## V_C near the SiO2/4H-SiC(11-20) interface, distance to interface 1: 2.3 Å, within 4H-SiC, site coordination: 4 Si
TASK results
remark: one site in one model; shallow levels aren't counted; the carrier is trapped on other atoms nearby; involves a charge that breaks a bond of the interface's own
trap charge state in equilibrium with EF at Ev of 4H-SiC: 1 e
stable charge state for EF at the 4H-SiC conduction band minimum: -2 e